Within r2SCAN meta-GGA, the barium magnesium titanium oxide BaMg2Ti2O7 (Imm2) is found to have a nearest neighbours (Ti–O) of 1.80 Å, a nearest neighbours (Mg–O) of 2.02 Å and a nearest neighbours (Ba–O) of 2.79 Å.
Rh2SbTe2 (P63/mmc) was studied in r²SCAN+rVV10, where its nearest neighbours (Rh–Te) equals 2.66 Å and its nearest neighbours (Rh–Sb) equals 2.67 Å.
the Mg-Zn-Ga compound Mg6ZnGa2 (C2/m) was studied in r2SCAN meta-GGA, where its nearest neighbours (Mg–Zn) equals 2.83 Å and its nearest neighbours (Mg–Ga) equals 2.92 Å.
the V-Ni-Al compound VNi5Al4 (P4/mmm) was studied in r2SCAN meta-GGA, where its nearest neighbours (Ni–Al) equals 2.47 Å and its nearest neighbours (V–Ni) equals 2.54 Å.
Within r²SCAN+U, the cobalt platinum oxide Co2Pt2O7 (Fd-3m) is found to have a nearest neighbours (Pt–O) of 1.96 Å and a nearest neighbours (Co–O) of 2.10 Å.
Within r2SCAN meta-GGA, TiCo6Ga (P4/mmm) is found to have a nearest neighbours (Co–Co) of 2.52 Å, a nearest neighbours (Co–Ga) of 2.52 Å and a nearest neighbours (Ti–Co) of 2.55 Å.
Within r²SCAN+rVV10, La4SbTe3 (Cmmm) is found to have a nearest neighbours (La–Sb) of 3.20 Å and a nearest neighbours (La–Te) of 3.24 Å.
Within r2SCAN meta-GGA, GaDy4SbS9 (Aea2) is found to have a nearest neighbours (Ga–S) of 2.27 Å, a nearest neighbours (Sb–S) of 2.45 Å and a nearest neighbours (Dy–S) of 2.68 Å.
Within r²SCAN+rVV10, the Ba-Pd-Bi compound Ba3Pd4Bi4 (Pmmm) is found to have a nearest neighbours (Pd–Bi) of 2.67 Å, a nearest neighbours (Ba–Pd) of 3.55 Å and a nearest neighbours (Ba–Bi) of 3.56 Å.
Within r²SCAN+U+rVV10, the francium lithium molybdenum bromide Fr2LiMoBr6 (Fm-3m) is found to have a nearest neighbours (Mo–Br) of 2.63 Å, a nearest neighbours (Li–Br) of 2.76 Å and a nearest neighbours (Fr–Br) of 3.82 Å.
the lithium niobium chloride LiNbCl6 (R-3) was studied in r²SCAN+rVV10, where its nearest neighbours (Nb–Cl) equals 2.36 Å and its nearest neighbours (Li–Cl) equals 2.56 Å.
Within r2SCAN meta-GGA, RhTeS (P213) is found to have a nearest neighbours (Rh–S) of 2.49 Å and a nearest neighbours (Te–S) of 2.57 Å.
Within r2SCAN meta-GGA, the La-Pt-Cu-In compound LaPtCuIn5 (Imm2) is found to have a nearest neighbours (Cu–In) of 2.60 Å, a nearest neighbours (Pt–In) of 2.67 Å and a nearest neighbours (La–Pt) of 3.31 Å.
ScCu2Ga2 (Immm) was studied in r2SCAN meta-GGA, where its nearest neighbours (Cu–Ga) equals 2.44 Å and its nearest neighbours (Sc–Ga) equals 2.92 Å.
Within r2SCAN meta-GGA, Ni5InSb (P4/mmm) is found to have a nearest neighbours (Ni–Sb) of 2.51 Å, a nearest neighbours (Ni–In) of 2.60 Å and a nearest neighbours (Ni–Ni) of 2.60 Å.
Within r2SCAN meta-GGA, Pd4Sr2AsP3 (P-4m2) is found to have a nearest neighbours (Pd–P) of 2.42 Å, a nearest neighbours (Pd–As) of 2.50 Å and a nearest neighbours (Sr–As) of 3.27 Å.
SrRhP2O8 (C2/m) was studied in r2SCAN meta-GGA, where its nearest neighbours (P–O) equals 1.51 Å, its nearest neighbours (Rh–O) equals 1.92 Å and its nearest neighbours (Sr–O) equals 2.58 Å.
Within r²SCAN+U, Bi2ZnMnO6 (P4mm) is found to have a nearest neighbours (Mn–O) of 1.77 Å, a nearest neighbours (Zn–O) of 1.88 Å and a nearest neighbours (Bi–O) of 2.32 Å.
the zirconium telluride ZrTe2 (R-3m) was studied in r²SCAN+rVV10, where its nearest neighbours (Zr–Te) equals 2.91 Å.
PbVO5SeF (Pbca) was studied in r2SCAN meta-GGA, where its nearest neighbours (V–O) equals 1.62 Å, its nearest neighbours (Se–O) equals 1.67 Å, its nearest neighbours (V–F) equals 2.01 Å and its nearest neighbours (Pb–O) equals 2.48 Å.
YLa2SbO7 (Imma) was studied in r2SCAN meta-GGA, where its nearest neighbours (Sb–O) equals 1.98 Å, its nearest neighbours (Y–O) equals 2.24 Å and its nearest neighbours (La–O) equals 2.32 Å.
the Ti-Mn-Ga compound Ti4MnGa3 (Pmm2) was studied in r2SCAN meta-GGA, where its nearest neighbours (Mn–Ga) equals 2.55 Å, its nearest neighbours (Ga–Ga) equals 2.56 Å, its nearest neighbours (Ti–Mn) equals 2.60 Å and its nearest neighbours (Ti–Ga) equals 2.65 Å.
Within r²SCAN+rVV10, the silver platinum telluride AgPtTe4 (C2/m) is found to have a nearest neighbours (Pt–Te) of 2.70 Å and a nearest neighbours (Ag–Te) of 2.81 Å.
Within r2SCAN meta-GGA, the yttrium tantalum carbide YTa4C4 (I4/m) is found to have a nearest neighbours (Ta–C) of 2.12 Å and a nearest neighbours (Y–C) of 2.41 Å.
Within r2SCAN meta-GGA, the yttrium silver germanide YAgGe (P-62m) is found to have a nearest neighbours (Ag–Ge) of 2.72 Å and a nearest neighbours (Y–Ge) of 2.96 Å.
the Ca-Mg compound CaMg15 (P-6m2) was studied in r2SCAN meta-GGA, where its nearest neighbours (Mg–Mg) equals 3.15 Å and its nearest neighbours (Ca–Mg) equals 3.24 Å.
the potassium actinium zirconium sulfide K3Ac3ZrS8 (R-3m) was studied in r²SCAN+rVV10, where its nearest neighbours (Zr–S) equals 2.62 Å, its nearest neighbours (Ac–S) equals 2.95 Å and its nearest neighbours (K–S) equals 3.20 Å.
the Mo-Mn-Ni compound MoMnNi6 (P4/mmm) was studied in r2SCAN meta-GGA, where its nearest neighbours (Mo–Ni) equals 2.51 Å, its nearest neighbours (Ni–Ni) equals 2.51 Å and its nearest neighbours (Mn–Ni) equals 2.53 Å.
Within r2SCAN meta-GGA, the Sc-Pd-Al compound Sc3Pd2Al9 (Immm) is found to have a nearest neighbours (Pd–Al) of 2.53 Å, a nearest neighbours (Al–Al) of 2.54 Å and a nearest neighbours (Sc–Al) of 3.00 Å.
Within r2SCAN meta-GGA, LaY4 (I4/m) is found to have a nearest neighbours (Y–Y) of 3.63 Å and a nearest neighbours (La–Y) of 3.65 Å.
Within r2SCAN meta-GGA, the lanthanum palladium zinc arsenide La2Pd3ZnAs4 (P-4m2) is found to have a nearest neighbours (Pd–As) of 2.49 Å, a nearest neighbours (Zn–As) of 2.60 Å and a nearest neighbours (La–As) of 3.30 Å.
the potassium silver copper telluride KAg2CuTe2 (C2/m) was studied in r²SCAN+rVV10, where its nearest neighbours (Cu–Te) equals 2.56 Å, its nearest neighbours (Ag–Cu) equals 2.66 Å, its nearest neighbours (Ag–Te) equals 2.77 Å and its nearest neighbours (K–Te) equals 3.53 Å.